Computed values

crystal	symmetry	case	theory	remark	result
Sn solute at the Σ9 (114)[1-10] STGB in fcc Ir	-	substituting for Ir, 0.8 solute atoms per nm²	LAK + Landauer transport	the same calculation in r2SCAN missed its lab check on pure metals' clean boundaries; a lower structure may exist; may not be converged	specific resistance added to the clean boundary's -0.012 fΩ m²; specific resistance 0.557 fΩ m²; mean electron reflection probability 52.9 %; Landauer conductance per area 0.9485 ×10¹⁵ S/m²
Si-Si oxidation step for Si in HF/H2O2/H2O solution (cluster model: SiHF2-SiH3)	-	3 further explicit waters, etchant at 1 mol/L, its parts already together, multistep oxidation	DLPNO-CCSD(T)/CBS//B3LYP-D4 plus ωB97M-V/SMD solvation	this method missed its lab check; in ωB97M-V/SMD it lies below a neighboring minimum, so is no barrier from that side	Gibbs energy of the first transition state relative to the separated reactants (Si-O forms and H transfer, 25 °C) 46.4 kJ/mol
Mg_6/1T-PtSe2 (monolayer)	-	lowest form found, unreacted with the surface	rev-vdW-DF2	the same calculation in r2SCAN+rVV10 missed its lab check; a larger cell may hold a lower, longer shape; rests on an intact structure that is metastable against reacting with the surface	binding energy per atom against isolated adatoms (positive if bound) 0.14 eV; energy to detach one atom as an isolated adatom 0.29 eV; energy per atom relative to the bulk metal 0.42 eV; binding energy per atom against free atoms (positive if bound) 0.95 eV; energy to split into adsorbed clusters of 4 and 2 atoms 0.51 eV; energy to split into adsorbed clusters of 3 and 3 atoms 0.56 eV
Ru substituting for Si at the (114)[1-10] symmetric tilt grain boundary in C11b MoSi2	-	substituting for Si 0.7 Å from the boundary plane, one solute atom per 0.81 nm²	r2SCAN	not checked against measurements; may not be fully relaxed	segregation energy from a substitutional site in bulk MoSi2 (negative if bound) -2.84 eV
(Ta, Li) co-doped anatase TiO2 (3 Ta_Ti + 1 Li_Ti in 16 f.u.)	-	lowest arrangement found, stress-free, space group Pmm2	r2SCAN+rVV10	not checked against measurements	share of O in the valence band edge 0.97; share of Ti in the conduction band edge 0.89; share of Ta in the conduction band edge 0.08
metathesis reaction AlH(CH3)2 + TiCl4 → AlH(CH3)Cl + Ti(CH3)Cl3 in the gas phase	-	-	CCSD(T)//ωB97X-D3(BJ)	not checked against measurements; DFT didn't confirm the whole path; a lower saddle may exist; part of the path wasn't followed, so the barrier may be higher; its basis overbinds saddles with such heavy atoms, so the barrier is probably too low	transition-state enthalpy at 298 K (relative to the separated reactants, singlet path) -12.6 kJ/mol
SiO2 on Si0.75Ge0.25(110) biaxially strained to the Si lattice constant	-	Si atom (bonded to 4 Si at 2.35 to 2.42 Å; 1.3 Å from the defect's centre; 0.5 Å into the Si0.75Ge0.25 from the interface) at an O vacancy (charge 0; 0.6 Å into the amorphous SiO2 from the interface) in a stack	r2SCAN ΔSCF on HSE06 geometries	atoms' shifts narrowly missed their lab check; one small model of the interface; the frozen core made Si's shifts 12% too large in test molecules	core-level Si 2p binding-energy shift (relative to the same atom without the defect) -0.67 eV
antipolar orthorhombic (Pbca) ZrO2 with Nd on 6.25% of the cation sites and compensating vacancies on 1.56% of the O sites	-	clamped to the polar phase's (111) plane at -2% biaxial strain, in its own lowest orientation, one quasi-random Zr30Nd2O63 cell	HSE06 on r2SCAN+rVV10 geometries	not checked against measurements; 4f levels left out	highest filled level relative to the polar Pca21 film's (aligned at the anions) -0.07 eV; lowest empty level relative to the polar Pca21 film's (aligned at the anions) -0.41 eV
transition state for the gas-phase protolysis reaction GeCl(OCH3)3 + CH3OH → Ge(OCH3)4 + HCl	-	singlet path	ωB97X-D3(BJ)	-	magnitude of the imaginary frequency 120 cm-1; total Hirshfeld charge on the first reactant's atoms -0.21 e
Nb2N	P-31m	Ga migration by the vacancy mechanism, on Nb's site, paired with a vacancy of Nb	r2SCAN	not checked against measurements	solute-vacancy binding energy (positive if they attract) 0.47 eV
a-InGaO (In:Ga = 3:1)	-	O atom (bonded to 3 In; 3.26 Å from the defect) at interstitial H (charge -1; as a hydroxyl; nearest metals Ga at 2.4 Å, In at 2.6 Å, In at 2.7 Å, In at 2.8 Å and In at 2.9 Å)	r2SCAN	not checked against measurements; a learned potential made the glass; metals trap two of the electrons, and in HSE06 such forms are almost never as stable as charge +1; includes a lasting rearrangement of the glass; without the cell's charged background, about 0.2 eV higher per unit of positive charge; with the core hole its sign may differ	initial-state O 1s binding-energy shift (relative to its element's mean in the defect-free film) -0.55 eV; initial-state O 1s binding-energy shift (relative to the same atom without the defect) 0.13 eV
NaCl	No. 225	in shear on (111) along [11-2], other stresses relaxed	r2SCAN	-	shear modulus (at small strain) 19.5 GPa
amorphous Ta2O5 with 4.7 OH per nm²	-	surface Ta atom (bonded to 6 O, and to O of the adsorbate; 3.7 Å below the adsorbate-free surface's top heavy atom) beside the adsorbed product of the step O-Hf(C5H5)(NMe2)2* + H2O → O-Hf(C5H5)(NMe2)(OH)* + HNMe2 (earlier: HfCp(NMe2)3 binds at O-H and loses NMe2 as HNMe2), coverage 0.79 per nm²	r2SCAN+rVV10	one small patch, and a learned potential made the glass; the surface is metastable, as it has a lower form; the product may have lower forms	shortest bond length Ta-O 1.84 Å; longest bond length Ta-O 2.32 Å; bond length Ta-O (to the adsorbate) 2.21 Å
amorphous In-Ga-Zn oxide (In:Ga:Zn = 3:1:1)	-	In atom (with a share of the trapped electrons; neighbours O at 2.09, 2.10 and 2.11 Å; nearest metal In at 2.74 Å; 1.82 Å from the defect) at an O vacancy (charge 0; the missing O was bonded to 3 In and 1 Zn; nearest metals In at 1.8 Å, In at 2.1 Å, Zn at 2.4 Å, In at 2.4 Å and Ga at 2.9 Å)	r2SCAN	a learned potential made the glass	gain of s electrons in the atom's sphere (relative to the same atom without the defect) 0.14
Ge	-	nitrogen–vacancy pair (N(Ge)–Va(Ge)), in its lowest form at each charge	r2SCAN	the spin is unsure	relaxation volume (charge -1, Fermi level at the valence band top) -33.3 Å³; relaxation volume (charge -1, Fermi level at the conduction band bottom) -40.8 Å³; slope of the formation energy with tensile biaxial strain in the (001) plane (charge -1, Fermi level at the valence band top) 194 meV/%; slope of the formation energy with tensile strain under uniaxial stress along [110] (charge -1, Fermi level at the valence band top, minimum over orientations) 30 meV/%; slope of the formation energy with tensile strain under uniaxial stress along [110] (charge -1, Fermi level at the valence band top, maximum over orientations) 160 meV/%
a-In–Ga–Zn–O with cation ratio In:Ga:Zn = 1:1:2	-	In atom (with a share of the trapped electrons; neighbours O at 2.09, 2.23, 2.23 and 2.42 Å; nearest metal Zn at 2.74 Å; 4.04 Å from the defect) at interstitial H (charge -1; as a hydroxyl; nearest metals Zn at 2.2 Å, In at 2.4 Å, Zn at 2.4 Å, Zn at 2.7 Å and Zn at 3.0 Å)	r2SCAN	such values missed their lab check, which had only other elements; a learned potential made the glass; it may ionize in a larger cell; metals trap two of the electrons, and in HSE06 such forms are almost never as stable as charge +1	quadrupole coupling C_Q of ¹¹⁵In -172 MHz; field-gradient asymmetry η 0.46
CdS:Ga (wurtzite, P63mc) with Ga_Cd on 6.25% of the Cd sublattice, 1.2×10²¹ cm⁻³	-	periodic array of neutral dopants, at the undoped r2SCAN+rVV10 lattice, no spin-orbit coupling	r2SCAN	not checked against measurements	shift of the valence band edge on doping (aligned at the host's cores) -0.062 eV; spectral weight kept by the valence band edge 88 %; share of the valence band edge on Ga 0.2 %; shift of the conduction band edge on doping (aligned at the host's cores) -0.277 eV; spectral weight kept by the conduction band edge 85 %; share of the conduction band edge on Ga 12 %
amorphous InGaZnO4 with 6.9 OH/nm²	-	band of the Si-O stretch of O bonded to Ga and Si (one mode per cell) at the reacting site after the step O-SiH2(NHtBu)* + H2O → O-SiH2(OH)* + tBuNH2 (earlier: SiH2(NHtBu)2 binds at O-H and loses NHtBu as tBuNH2), 1.2 nm² cell	PBEsol	one small patch, and a learned potential made the glass; the product may have lower forms	mean length of the stretching bonds 1.621 Å
ordered Hf0.5Zr0.5O2	No. 7	silver replacing hafnium, polar orthorhombic phase, Hf and Zr in alternate (001) planes, charge -2, spin 1/2, about C1 symmetry, nucleus: Ag with 5 O at 2.10 to 2.43 Å, part of the defect and with the most spin	r2SCAN on HSE06 geometries	transition-metal guests' couplings missed their lab check; the orbital term is left out, and may be large	isotropic ¹⁰⁷Ag hyperfine coupling a 106 MHz; axial ¹⁰⁷Ag hyperfine coupling b (A∥ = a + 2b) 31.5 MHz
a-In–Ga–Zn–O with cation ratio In:Ga:Zn = 5:1:6	-	Zn atom (bonded to 3 O and 1 H; to 4 O without the defect; 1.76 Å from the defect) at an O vacancy holding two H (charge 0; as two H on metals; the missing O was bonded to 1 In and 2 Zn; nearest metals Zn at 1.9 Å, In at 2.1 Å, Zn at 2.1 Å, Zn at 2.8 Å and Zn at 3.0 Å)	r2SCAN	such values missed their lab check; a learned potential made the glass; includes a lasting rearrangement of the glass	quadrupole coupling C_Q of ⁶⁷Zn -39.4 MHz; field-gradient asymmetry η 0.10
Ga-on-Al substitutional defect near the amorphous Al2O3/amorphous InGa3Zn2O8 heterointerface	-	2.0 Å into the amorphous Al2O3 from interface 2, at a site bonded to 4 O	r2SCAN	one site in one model; one charge is only metastable; the glass itself may hold the carrier; the same calculation in HSE06 missed its lab check	transition level above valence band of amorphous InGa3Zn2O8 (+1/0) 0.13 eV
the reaction CFCCHC(CF2)O* → CF2CCHCCF* + O* on Al/Cu-terminated θ-CuAl2(101)	-	-	harmonic transition-state theory on rev-vdW-DF2	this method missed its lab check on barriers; the surface itself rearranges	log10 of the forward rate constant in s⁻¹ (200 °C) 7.6; log10 of the forward rate constant in s⁻¹ (300 °C) 8.7; log10 of the forward rate constant in s⁻¹ (400 °C) 9.4
EtOH adsorbed on fluorinated monoclinic ZrO2(001), with 7.5 bridging F per nm²	-	coverage 0.93 per nm², intact	ωB97M-V//r2SCAN+rVV10	not checked against measurements	adsorption energy (negative if bound) -1.51 eV
gas-phase reaction between MoOCl3 and N2H4 yielding the addition product Mo(NH2NH)(OH)Cl3	-	-	PW6B95-D3(BJ)//ωB97X-D3(BJ)	not checked against measurements	reaction enthalpy at 298 K -49.9 kJ/mol
argutite (GeO2)	-	aluminum-gallium pair (Al(Ge)–Ga(Ge)), charge 0, spin 1, about Cs symmetry, nucleus: O with 1 Ge at 1.95 Å, 1 Al at 2.00 Å and 1 Ga at 2.06 Å, with the most spin	PBEsol on HSE06 geometries	not a gapped ground state in this method	isotropic ¹⁷O hyperfine coupling a -10.5 MHz; axial ¹⁷O hyperfine coupling b (A∥ = a + 2b) -38.9 MHz; quadrupole coupling eQVzz/h of ¹⁷O -4.81 MHz; net spin on the atom (in its Voronoi cell) 0.522 electrons
amorphous In-Ga-Zn oxide (In:Ga:Zn = 1:3:6)	-	O atom (bonded to 1 Ga and 3 Zn; 3.96 Å from the defect) at an O vacancy (charge +2; the missing O was bonded to 1 In, 1 Ga and 2 Zn; nearest metals Ga at 2.2 Å, Zn at 2.2 Å, Zn at 2.3 Å, In at 2.5 Å and Zn at 2.9 Å)	r2SCAN	not checked against measurements; a learned potential made the glass; without the cell's charged background, about 0.2 eV higher per unit of positive charge; with the core hole its sign may differ	initial-state O 1s binding-energy shift (relative to its element's mean in the defect-free film) 0.19 eV; initial-state O 1s binding-energy shift (relative to the same atom without the defect) 0.31 eV
Ta5N6	No. 193	diffusion of interstitial hafnium	PBEsol on r2SCAN geometries	not checked against measurements	energy of the true interstitial above the lowest form, where it takes a host atom's site 0.16 eV
diamond (C)	-	titanium substitutional, charge +1, spin 1/2, about C1 symmetry, nucleus: C with 3 C at 1.46 to 1.53 Å and 1 Ti at 1.81 Å, 1.81 Å from the atom with the most spin, the higher in isotropic coupling's size of 2 such	HSE06	-	isotropic ¹³C hyperfine coupling a 23.9 MHz; axial ¹³C hyperfine coupling b (A∥ = a + 2b) 25.7 MHz; net spin on the atom (in its Voronoi cell) 0.199 electrons; net s spin on the atom (in its PAW sphere) 0.008 electrons; net p spin on the atom (in its PAW sphere) 0.134 electrons
(V_O + 2H) defect near the interface of Al2O3 with the Ge(001) substrate	-	0.4 Å into the amorphous Al2O3 from interface 1, the upper (001) face of Ge against Al2O3	r2SCAN	one site in one model; one charge is only metastable; includes a wider rearrangement of the stack; its rebonding leaves an atom further out short of a bond; the same calculation in HSE06 missed its lab check	transition level above valence band of Ge (+2/+1) -0.09 eV
solid Ni(thd)2(phen)	-	molecular crystal, space group P-1, 2 formula units per primitive cell, an ordered model of a disordered crystal	r2SCAN+rVV10//rev-vdW-DF2	the same calculation in rev-vdW-DF2 missed its lab check on differences between like compounds	static sublimation energy (no vibrations) 192.3 kJ/mol; sublimation enthalpy at 298 K (estimated as the static energy minus 2RT) 187.3 kJ/mol
Ni3Si	No. 221	manganese interstitial defect	r2SCAN	not checked against measurements; it pushes an atom of Ni off its site	solution energy (against bulk Mn) 3.59 eV
WSi2	No. 139	vacant silicon site	PBEsol	the same calculation in r2SCAN missed its lab check on diffusion in compounds; may not be converged with the cell's size	effective formation energy (stoichiometric crystal at 300 °C) 2.00 eV